Calculated properties

| formula | symmetry | case | functional | remark | result | experiment |
|---|---|---|---|---|---|---|
| lithium tetrabromoaluminate | Cmmm | - | PBE+D3(BJ) | - | a-axis lattice constant 8.381 Å; lattice constant b 9.358 Å; unit cell dimension c 3.753 Å; ρ 3.989 g/cm^3; mean nearest-neighbour distance 2.507 Å | - |
| 4H-gallium selenide | - | - | PBE+D3(BJ) | - | a-axis lattice constant 3.771 Å; unit cell dimension c 31.83 Å; ρ 5.039 g/cm^3; mean nearest-neighbour distance 2.459 Å; shortest Se nearest-neighbour distance 2.474 Å; maximum distance from Se to its first-shell neighbors 2.475 Å | a = 3.755, c = 31.99 Å (hexagonal, c = 32.0 A polytype); GaSe (hexagonal, layered): density = 5.03 g/cm³ |
| CuSbF$_{4}$ | Cmmm | under an applied pressure of 2 GPa | GGA-PBEsol | - | a-axis lattice constant 6.881 Å; ρ 5.050 g/cm^3; relative change in volume ΔV/V$_{0}$ -2.832 % | - |
| Pb2TiSnO6 | Pmm2 | - | GGA-PBE | - | a-axis lattice constant 4.023 Å; lattice constant b 7.982 Å; unit cell dimension c 4.311 Å; ρ 8.120 g/cm^3; mean nearest-neighbour distance 2.061 Å; shortest Pb nearest-neighbour distance 2.516 Å | - |
| Cu$_{2}$FCl | P4/mmm | under an applied pressure of 2 GPa | GGA-PBEsol | - | a-axis lattice constant 3.421 Å; unit cell dimension c 4.456 Å; ρ 5.782 g/cm^3; mean nearest-neighbour distance 2.228 Å; shortest F nearest-neighbour distance 2.228 Å; maximum distance from F to its first-shell neighbors 2.419 Å | - |
| IrNiCuAl | P4mm | - | GGA-PBEsol | - | a-axis lattice constant 2.926 Å; unit cell dimension c 5.724 Å; ρ 11.57 g/cm^3; mean nearest-neighbour distance 2.482 Å | - |
| Li$_{2}$MnSeO$_{6}$ | Pnn2 | - | PBE+U | - | a-axis lattice constant 4.828 Å; lattice constant b 4.925 Å; unit cell dimension c 8.061 Å | - |
| TaCrCN | Pmm2 | at 4 GPa | GGA-PBE | doubtful | a-axis lattice constant 2.762 Å; lattice constant b 2.858 Å; unit cell dimension c 4.885 Å; ρ 11.15 g/cm^3; mean nearest-neighbour distance 2.123 Å; avg. NN distance at the Cr site (6 neighbors) 2.114 Å | - |
| BaScIr$_{6}$Si$_{4}$ | P6/mmm | - | GGA-PBEsol | - | a-axis lattice constant 5.583 Å; unit cell dimension c 7.306 Å; ρ 12.19 g/cm^3; mean nearest-neighbour distance 2.548 Å; shortest Sc nearest-neighbour distance 3.223 Å; maximum distance from Sc to its first-shell neighbors 3.653 Å | - |
| B2 CoFe | Pm-3m | at 12 GPa | GGA-PBEsol | - | a-axis lattice constant 2.764 Å; ρ 9.028 g/cm^3; mean nearest-neighbour distance 2.393 Å; shortest Co nearest-neighbour distance 2.393 Å; maximum distance from Co to its first-shell neighbors 2.393 Å; relative change in volume ΔV/V$_{0}$ -4.854 % | CoFe (wairauite, Pm-3m) at ambient pressure: a = 2.86 Å, density = 8.2 g/cm³ |
| BiVO4 | P-4m2 | - | GGA-PBE | - | a-axis lattice constant 3.470 Å; unit cell dimension c 6.164 Å; ρ 7.247 g/cm^3; mean nearest-neighbour distance 2.043 Å | BiVO4 (pucherite, Pbcn): density = 6.57 g/cm³ (calculated from X-ray cell) |
| InGaPAs | R3m | -0.75% biaxial strain in the (0001) plane | GGA-PBE | - | a-axis lattice constant 4.110 Å; unit cell dimension c 20.35 Å; ρ 4.860 g/cm^3; mean nearest-neighbour distance 2.454 Å; shortest P nearest-neighbour distance 2.380 Å; maximum distance from P to its first-shell neighbors 2.544 Å | - |
| NbWSe2Te2 | P3m1 | - | PBE+D3(BJ) | - | a-axis lattice constant 3.455 Å; unit cell dimension c 13.10 Å; ρ 8.460 g/cm^3; mean nearest-neighbour distance 2.630 Å | - |
| Sc5InN6 | P2/m | - | GGA-PBE | - | a-axis lattice constant 5.575 Å; lattice constant b 3.223 Å; unit cell dimension c 7.873 Å; ρ 4.973 g/cm^3; mean nearest-neighbour distance 2.250 Å; cell angle beta (conventional cell) 90.29 deg | - |
| HfMoN2 | P-3m1 | -1.6% biaxial strain in the (11-20) plane | r²SCAN | - | a-axis lattice constant 2.933 Å; unit cell dimension c 5.660 Å; ρ 11.75 g/cm^3; mean nearest-neighbour distance 2.209 Å; shortest Hf nearest-neighbour distance 2.219 Å; maximum distance from Hf to its first-shell neighbors 2.224 Å | - |
| Pb$_{2}$AsI | Amm2 | under an applied pressure of 1 GPa | rev-vdW-DF2 | - | a-axis lattice constant 4.545 Å; lattice constant b 4.458 Å; unit cell dimension c 12.56 Å; ρ 8.043 g/cm^3; mean nearest-neighbour distance 2.946 Å; shortest Pb nearest-neighbour distance 2.689 Å | - |
| HfSi$_{3}$C$_{2}$Ge$_{2}$ | P3m1 | under an applied pressure of 6 GPa | rev-vdW-DF2 | - | a-axis lattice constant 3.029 Å; unit cell dimension c 14.54 Å; ρ 6.210 g/cm^3; mean nearest-neighbour distance 2.124 Å; average distance from the Hf site to its first coordination shell 2.169 Å | - |
| In$_{2}$AlN$_{3}$ | P$\bar{3}$m1 | -2.4% [11$\bar{2}$0] uniaxial strain | GGA-PBEsol | - | a-axis lattice constant 3.152 Å; unit cell dimension c 15.65 Å; ρ 7.495 g/cm^3; mean nearest-neighbour distance 2.189 Å; shortest N nearest-neighbour distance 2.083 Å; maximum distance from N to its first-shell neighbors 2.328 Å | - |
| SnSi$_{2}$CGe$_{2}$ | Imm2 | biaxially strained by +1.2% in the (100) plane | GGA-PBE | - | a-axis lattice constant 3.821 Å; lattice constant b 11.46 Å; unit cell dimension c 5.491 Å; ρ 4.588 g/cm^3; mean nearest-neighbour distance 2.147 Å; shortest Sn nearest-neighbour distance 2.309 Å | - |
| SmLa$_{2}$Co$_{11}$ | Immm | - | GGA-PBE | - | a-axis lattice constant 4.020 Å; lattice constant b 9.481 Å; unit cell dimension c 11.94 Å | - |
| Cu2ZrP2 | P-3m1 | +1.2% uniaxial strain along [0001] | GGA-PBEsol | - | a-axis lattice constant 3.761 Å; unit cell dimension c 6.157 Å; ρ 6.172 g/cm^3; mean nearest-neighbour distance 2.351 Å; shortest Cu nearest-neighbour distance 2.271 Å; maximum distance from Cu to its first-shell neighbors 2.385 Å | - |
| Na$_{2}$Cd$_{3}$Te$_{4}$ | P$\bar{4}$3m | under an applied pressure of 1.5 GPa | GGA-PBEsol | - | a-axis lattice constant 6.606 Å; ρ 5.147 g/cm^3; mean nearest-neighbour distance 2.860 Å; shortest Na nearest-neighbour distance 2.860 Å; maximum distance from Na to its first-shell neighbors 2.861 Å; relative change in volume ΔV/V$_{0}$ -4.473 % | - |
| Zr$_{2}$Ni$_{2}$In | P4/mbm | - | GGA-PBE | - | a-axis lattice constant 7.222 Å; unit cell dimension c 3.343 Å; ρ 7.899 g/cm^3; mean nearest-neighbour distance 2.670 Å | - |
| ZnO | P42/mnm | at 6 GPa | GGA-PBEsol | - | a-axis lattice constant 5.406 Å; unit cell dimension c 3.251 Å; ρ 5.689 g/cm^3; mean nearest-neighbour distance 1.914 Å; shortest Zn nearest-neighbour distance 1.914 Å; maximum distance from Zn to its first-shell neighbors 1.989 Å | ZnO (wurtzite, P63mc) at ambient pressure: density = 5.7 g/cm³ (300 K) |
| ordered Hf$_{0.5}$Zr$_{0.5}$S$_{2}$ | - | atomically thin sheet, uniaxially strained in-plane by +2%, normal to a shortest lattice vector | GGA-PBE | - | a-axis lattice constant 3.655 Å; lattice constant b 6.477 Å; mean nearest-neighbour distance 2.565 Å; vertical distance between the top and bottom atoms 2.869 Å; shortest Zr nearest-neighbour distance 2.573 Å; maximum distance from Zr to its first-shell neighbors 2.596 Å | - |
| V$_{2}$CoNiSi$_{8}$ | R3m | biaxially strained by -1% in the (0001) plane | GGA-PBE | - | a-axis lattice constant 3.614 Å; unit cell dimension c 44.22 Å; ρ 4.425 g/cm^3; mean nearest-neighbour distance 2.349 Å; shortest V nearest-neighbour distance 2.489 Å; maximum distance from V to its first-shell neighbors 2.705 Å | - |
| SiIn | P6$_{3}$mc | - | GGA-PBE | - | a-axis lattice constant 4.063 Å; unit cell dimension c 7.672 Å; ρ 4.327 g/cm^3; mean nearest-neighbour distance 2.588 Å | - |
| SrAl$_{2}$HfO$_{6}$ | Imm2 | biaxially strained by +1% in the (100) plane | GGA-PBE | - | a-axis lattice constant 5.346 Å; lattice constant b 7.584 Å; unit cell dimension c 5.302 Å; ρ 6.428 g/cm^3; mean nearest-neighbour distance 1.976 Å; shortest Al nearest-neighbour distance 1.861 Å | - |
| ordered Si$_{0.5}$Sn$_{0.5}$ | P3m1 | - | GGA-PBE | - | a-axis lattice constant 4.257 Å; unit cell dimension c 10.66 Å; ρ 4.372 g/cm^3; mean nearest-neighbour distance 2.587 Å | - |
| ScB5N6 | R32 | at 0.5 GPa | PBE+D3(BJ) | - | a-axis lattice constant 4.622 Å; unit cell dimension c 18.19 Å; ρ 2.710 g/cm^3; mean nearest-neighbour distance 1.507 Å; shortest N nearest-neighbour distance 1.382 Å; maximum distance from N to its first-shell neighbors 1.542 Å | - |
| MoW2N3 | P-62c | - | GGA-PBEsol | - | a-axis lattice constant 4.931 Å; unit cell dimension c 5.721 Å; ρ 13.94 g/cm^3 | - |
| SnSiGe | Cm | biaxially strained by -0.8% in the (100) plane | GGA-PBE | - | a-axis lattice constant 13.91 Å; lattice constant b 4.172 Å; unit cell dimension c 5.924 Å; ρ 4.672 g/cm^3; mean nearest-neighbour distance 2.489 Å; shortest Ge nearest-neighbour distance 2.422 Å | - |